Task: estimate the PBE+D3(BJ) result for an atomically thin sheet of MoReS4 (Cm, monoclinic) (2 layers).
Answer: workfunction 4.43 eV